Computed values

At the rev-vdW-DF2 level, the elementary step SiH₃OH* + * → SiH₂OH* + H* on Mo₃Si(110) with Si termination (remark: not checked against measurements) shows a reaction energy with each species adsorbed separately of 0.20 eV.

At the optB88-vdW//rev-vdW-DF2 level, the reaction CCHC* → CHC* + C* on Rh(111) precovered with 4.0 CO per nm² (1.01 nm² cell) (remark: not checked against measurements) shows a reaction energy with each species adsorbed separately of 0.24 eV.

At the ωB97M-V//r2SCAN+rVV10 level, the reaction Si(nPr)(OMe)3 → Si(nPr)(OMe)2* + OMe* (Si(nPr)(OMe)3 = trimethoxy(propyl)silane) on amorphous TiO₂ with 4.1 OH/nm² (1.46 nm² cell) (remark: not checked against measurements; one patch of a glass that a learned potential made) shows a reaction energy from the separated reactants to the adsorbed products of -1.62 eV.

According to rev-vdW-DF2//r2SCAN+rVV10, the reaction O-SiMe3* + AlCl3 → O-AlCl2* + SiMe3Cl (inhibitor's displacement; following O-H* + SiMe3(NMe2) → O-SiMe3* + HNMe2; the grafted Si is bonded to one O of the surface) on low-cristobalite SiO₂(101) with 4.9 single silanol groups per square nanometre (1.63 nm² cell) (remark: not checked against measurements; other bonds change too) has a reaction energy after desorption of the gaseous product, relative to the separated reactants of -0.76 eV, a product-complex energy relative to the separated reactants (products adsorbed, not yet desorbed) of -1.31 eV and a desorption energy of the gas-phase product of 0.56 eV.

At the ωB97M-V//r2SCAN+rVV10 level, the reaction O-H* + SiH3(NSi2H6) → O-SiH3* + disilazane (first ligand exchange) on hydroxylated m-HfO₂(1̄11) (2.3 terminal OH nm⁻², 2.3 bridging OH nm⁻²) (1.31 nm² cell) (remark: not checked against measurements; other bonds change too) shows a reaction energy after desorption of the gaseous product, relative to the separated reactants of -0.58 eV, a product-complex energy relative to the separated reactants (products adsorbed, not yet desorbed) of -1.02 eV and a desorption energy of the gas-phase product of 0.44 eV.

At the rev-vdW-DF2//r2SCAN+rVV10 level, the reaction [C4H9O3P]H* + RuCp2 → [C4H9O3P]Ru(C5H5)* + CpH (RuCp2 = bis(cyclopentadienyl)ruthenium) at a full inhibitor layer of butylphosphonic acid (bound by BuPO3H2 → PC4H10O3* + ½ H2; 5.4 per nm²), less one molecule per cell, on clean Cu(111) surface (1.48 nm² cell) (remark: not checked against measurements; the reference layer relaxed to a lower form) shows a reaction energy from the separated reactants to the adsorbed products of 2.17 eV and an overall energy change of reaction from isolated reactants to isolated products of 3.53 eV.

At the rev-vdW-DF2 level, the reaction MoO2Cl2* + AlH3* → AlH3Cl* + MoO2Cl* on Mo(110) (remark: this method puts whole depositions too far uphill; a bond is so stretched that an adsorbate may be little more than its pieces) shows a reaction energy with each species adsorbed separately of 0.12 eV.

At the RPBE//rev-vdW-DF2 level, the decomposition of adsorbed acetylacetonate to CH₃C(O)CHC(CH₂)O* and H* over Ru(101̄5) (acac: acetylacetonate) (remark: not checked against measurements) shows a reaction energy with each species adsorbed separately of 0.14 eV.